Nb3SiN [Cmcm], neutral N vacancy, 30-atom cell by DFT-r2SCAN → density of states within about 0.4 eV of the Fermi level 0.442 states/eV per atom
COTi2, thin film exposing the (110) face, ~8 Å thick, outermost Ti replaced by Mn by DFT-r2SCAN → magnetic moment 0.9 μB/atom